First-principles data

Crystal, Case, Theory, Remark, Result
"Si(100)-(2×1), with one Cl on each dimer atom", "etch step Cl(g) → Cl (on its neighbour Si), with none of the surface's bonds parted (the first reaction of Cl• near the C-Si back bond of (*Si)2(*SiCl)CCl; C in place of the reacting Si atom), 1.18 nm² cell", r2SCAN+rVV10, a structure isn't fully relaxed; its electronic state is in doubt, new silicon–chlorine bond length in the product 2.16 angstrom
Cl-terminated Si0.5Ge0.5(100)-(2×1) with one Cl per dimer atom, "etch step (*Ge)2SiCl2 + Cl2(g) → (*Ge)SiCl3 + *GeCl (Cl2 breaking the Si-Ge back bond; once the site has reacted with 1 Cl2), at the Si that starts bonded to Cl at 2.03, Cl at 2.09, Ge at 2.37 and Ge at 2.43 Å, whose 2.43 Å bond breaks, 1.22 nm² cell", r2SCAN+rVV10, includes the strain of a crowded layer; one random arrangement of the alloy, interatomic distance between the newly bonded Si and Cl atoms in the product 2.07 angstrom; interatomic distance between the newly bonded Ge and Cl atoms in the product 2.26 angstrom